Calculated properties

crystal	symmetry	method	remark	result
cubic ErAs	Fm-3m	r²SCAN+SOC	The undoped crystal's own electrons and holes change the coefficient by 10 μV/K or more up to 10²⁰ per cm³ at 300 K, up to 10²¹ at 600 K and up to 10²¹ at 900 K, and the second set's often at heavier doping and lower temperature too. Those values, of which some even have their sign reversed, hang on the overlap, and on giving electrons and holes the same relaxation time. r2SCAN can close a real gap. In the DFT code and without spin-orbit coupling, HSE06 gives these bands no gap	intrinsic carrier concentration at 300 K 3.4e+20 per cm³; intrinsic carrier concentration at 600 K 3.5e+20 per cm³; intrinsic carrier concentration at 900 K 3.8e+20 per cm³
orthorhombic Ca5As4	Cmce	HSE06+SOC	-	intrinsic carrier concentration at 600 K 7.8e+16 per cm³; intrinsic carrier concentration at 900 K 1.9e+18 per cm³
trigonal PdBiSbO6	P312	r²SCAN+SOC	The undoped crystal's own electrons and holes change the coefficient by 10 μV/K or more up to 10¹⁹ per cm³ at 900 K, and the second set's often at heavier doping and lower temperature too. Those values hang on the gap, and on giving electrons and holes the same relaxation time. r2SCAN usually makes a gap too narrow. HSE06 gives these bands a gap of 1.62 eV	intrinsic carrier concentration at 600 K 1.4e+16 per cm³; intrinsic carrier concentration at 900 K 5.7e+17 per cm³
PdSnSe4	C2/m	HSE06+SOC	-	intrinsic carrier concentration at 300 K 3e+16 per cm³; intrinsic carrier concentration at 600 K 2.3e+18 per cm³; intrinsic carrier concentration at 900 K 1.3e+19 per cm³
monoclinic SbAsSe3	P21/m	HSE06+SOC	-	intrinsic carrier concentration at 300 K 6.5e+14 per cm³; intrinsic carrier concentration at 600 K 4e+17 per cm³; intrinsic carrier concentration at 900 K 5.4e+18 per cm³
tetragonal ordered Mg0.25Hg0.5Cd0.25Te	I-42m	HSE06+SOC	-	intrinsic carrier concentration at 600 K 2.5e+15 per cm³; intrinsic carrier concentration at 900 K 7.9e+16 per cm³
tetragonal BeLiP	P4/nmm	r²SCAN+SOC	-	intrinsic carrier concentration at 900 K 6.9e+15 per cm³
tetragonal BaSi2P2	P42mc	r²SCAN+SOC	The undoped crystal's own electrons and holes change the coefficient by 10 μV/K or more up to 10¹⁸ per cm³ at 900 K, and the second set's often at heavier doping and lower temperature too. Those values hang on the gap, and on giving electrons and holes the same relaxation time. r2SCAN usually makes a gap too narrow. HSE06 gives these bands a gap of 1.33 eV	intrinsic carrier concentration at 600 K 4.3e+15 per cm³; intrinsic carrier concentration at 900 K 2e+17 per cm³
rhombohedral Pt3PdSe8	R-3m	r²SCAN+SOC	The undoped crystal's own electrons and holes change the coefficient by 10 μV/K or more up to 10²⁰ per cm³ at 300 K, up to 10²⁰ at 600 K and up to 10²¹ at 900 K, and the second set's often at heavier doping and lower temperature too. Those values, of which some even have their sign reversed, hang on the overlap, and on giving electrons and holes the same relaxation time. r2SCAN can close a real gap. HSE06 gives these bands a gap of 0.06 eV	intrinsic carrier concentration at 300 K 7e+19 per cm³; intrinsic carrier concentration at 600 K 1.2e+20 per cm³; intrinsic carrier concentration at 900 K 2e+20 per cm³
LaPdP	P63/mmc	HSE06+SOC	-	intrinsic carrier concentration at 300 K 3.5e+20 per cm³; intrinsic carrier concentration at 600 K 3.9e+20 per cm³; intrinsic carrier concentration at 900 K 4.5e+20 per cm³
ZrSnTe	P4/nmm	HSE06+SOC	-	intrinsic carrier concentration at 300 K 1.8e+20 per cm³; intrinsic carrier concentration at 600 K 3e+20 per cm³; intrinsic carrier concentration at 900 K 4.5e+20 per cm³
orthorhombic CdHg2Te2Se	Cmc21	HSE06+SOC	-	intrinsic carrier concentration at 300 K 9.5e+15 per cm³; intrinsic carrier concentration at 600 K 3.7e+17 per cm³; intrinsic carrier concentration at 900 K 1.7e+18 per cm³
antiperovskite BiSr3N	-	HSE06+SOC	-	intrinsic carrier concentration at 300 K 6.9e+13 per cm³; intrinsic carrier concentration at 600 K 6.2e+16 per cm³; intrinsic carrier concentration at 900 K 8.2e+17 per cm³
hexagonal Rb2Se2	P-62m	HSE06+SOC	-	intrinsic carrier concentration at 900 K 4.5e+15 per cm³
monoclinic ScSi4B18C	C2/m	r²SCAN+SOC	The undoped crystal's own electrons and holes change the coefficient by 10 μV/K or more up to 10¹⁸ per cm³ at 900 K, and the second set's often at heavier doping and lower temperature too. Those values hang on the gap, and on giving electrons and holes the same relaxation time. r2SCAN usually makes a gap too narrow	intrinsic carrier concentration at 600 K 3e+15 per cm³; intrinsic carrier concentration at 900 K 2.6e+17 per cm³
monoclinic ZnSr2SbP	P21/m	HSE06+SOC	-	intrinsic carrier concentration at 600 K 4.4e+15 per cm³; intrinsic carrier concentration at 900 K 2.1e+17 per cm³
monoclinic AuBaSe3	P21/m	r²SCAN+SOC	The undoped crystal's own electrons and holes change the coefficient by 10 μV/K or more up to 10²¹ per cm³ at 300 K, up to 10²¹ at 600 K and up to 10²¹ at 900 K, and the second set's often at heavier doping and lower temperature too. Those values, of which some even have their sign reversed, hang on the overlap, and on giving electrons and holes the same relaxation time. r2SCAN can close a real gap. HSE06 gives these bands no gap	intrinsic carrier concentration at 300 K 2.7e+21 per cm³; intrinsic carrier concentration at 600 K 2.8e+21 per cm³; intrinsic carrier concentration at 900 K 2.8e+21 per cm³
minium (Pb3O4)	-	r²SCAN+SOC	-	intrinsic carrier concentration at 900 K 1.3e+16 per cm³
La2Ru3Ge5	Ibam	HSE06+SOC	-	intrinsic carrier concentration at 300 K 1.6e+20 per cm³; intrinsic carrier concentration at 600 K 2.7e+20 per cm³; intrinsic carrier concentration at 900 K 4.5e+20 per cm³
monoclinic Cu2Ba2S3	C2/m	r²SCAN+SOC	The undoped crystal's own electrons and holes change the coefficient by 10 μV/K or more up to 10¹⁸ per cm³ at 600 K and up to 10¹⁹ at 900 K, and the second set's often at heavier doping and lower temperature too. Those values, of which some even have their sign reversed, hang on the gap, and on giving electrons and holes the same relaxation time. r2SCAN usually makes a gap too narrow. HSE06 gives these bands a gap of 1.49 eV	intrinsic carrier concentration at 600 K 1.3e+17 per cm³; intrinsic carrier concentration at 900 K 2.3e+18 per cm³
cubic ordered Hg0.25Zn0.75S	P-43m	r²SCAN+SOC	-	intrinsic carrier concentration at 900 K 1e+15 per cm³
monoclinic Rb3BAs2	C2/c	r²SCAN+SOC	-	intrinsic carrier concentration at 900 K 2.2e+15 per cm³
ZrCuGeAs	P4/nmm	r²SCAN+SOC	The undoped crystal's own electrons and holes change the coefficient by 10 μV/K or more up to 10²¹ per cm³ at 300 K, up to 10²¹ at 600 K and up to 10²¹ at 900 K, and the second set's often at heavier doping and lower temperature too. Those values, of which some even have their sign reversed, hang on the overlap, and on giving electrons and holes the same relaxation time. r2SCAN can close a real gap	intrinsic carrier concentration at 300 K 4.6e+20 per cm³; intrinsic carrier concentration at 600 K 5.2e+20 per cm³; intrinsic carrier concentration at 900 K 6.1e+20 per cm³
orthorhombic In2O3	Pnma	r²SCAN+SOC	The undoped crystal's own electrons and holes change the coefficient by 10 μV/K or more up to 10¹⁸ per cm³ at 600 K and up to 10¹⁹ at 900 K, and the second set's often at heavier doping and lower temperature too. Those values, of which some even have their sign reversed, hang on the gap, and on giving electrons and holes the same relaxation time. r2SCAN usually makes a gap too narrow. HSE06 gives these bands a gap of 1.68 eV	intrinsic carrier concentration at 600 K 1.3e+16 per cm³; intrinsic carrier concentration at 900 K 5.1e+17 per cm³